Computed values

Hf$_4$ZnN$_2$ (space group #166) was studied in DFT (r2SCAN), where its energy of formation equals -1.2 eV per atom.
Within r2SCAN+rVV10, CsBa$_2$As$_5$ (space group #36) is found to have an energy of formation of -0.9 eV per atom.
ZrTi2Ge (space group P42/n) was studied in DFT (r2SCAN), where its energy of formation equals -0.5 eV per atom.
Within OFR2, TiNiP (space group #62) is found to have an energy of formation of -1.1 eV per atom.
HfTiTc (space group #74) was studied in DFT (r2SCAN), where its energy of formation equals -0.4 eV per atom.
Within DFT (r2SCAN), YFe$_4$Ge$_2$ (space group #58) (no spin) is found to have an energy of formation of 0.1 eV per atom.
Within HSE06+D3, Sc$_{15}$In$_{16}$HfS$_{48}$ (space group #1) is found to have an energy of formation of -1.4 eV per atom.
Within r2SCAN+rVV10, RbBiCdTe$_3$ (space group #63) is found to have an energy of formation of -0.7 eV per atom.